An O atom (bonded to 1 In, 1 Ga and 2 Zn; 3.28 Å from the defect) at an O vacancy (charge 0; the missing O was bonded to 1 Ga and 2 Zn; nearest metals Ga at 1.4 Å, Zn at 1.6 Å, Zn at 2.4 Å, Zn at 3.2 Å and In at 3.5 Å) in low-density a-InGaZnO4 model with ρ = 5.24 g·cm⁻³ was studied in LAK on r2SCAN geometries (remark: such values missed their lab check; a learned potential made the glass), where its C_Q(¹⁷O) equals -2.60 MHz.